First-principles data

HSE06 ΔSCF on r2SCAN+rVV10 geometries run on hydroxylated (-111) surface of monoclinic ZrO2 with 4.5 bridging OH groups per nm², surface Zr atom (bonded to 6 O, and to S of the adsorbate; 1.6 Å below the adsorbate-free surface's top heavy atom) beside intact adsorbed HexSH, at a coverage of 0.75/nm² (remark: its lab check passed, but had no case like this; at best metastable, as a reacted form is lower; less sure for a transition metal in a compound) finished: XPS chemical shift of Zr 3d5/2 from the substrate component = -0.29 eV